formula & space group & method & stiffness matrix element C44 [GPa] & stiffness matrix element C55 [GPa] & stiffness matrix element C66 [GPa] & stiffness matrix element C15 [GPa] & stiffness matrix element C25 [GPa] & stiffness matrix element C35 [GPa] \\
\hline
C8H8CdN6S2 & P21/c & r2SCAN+rVV10 & 10.4 & 5.3 & 7.2 & 4.9 & -0.8 & 0.4 \\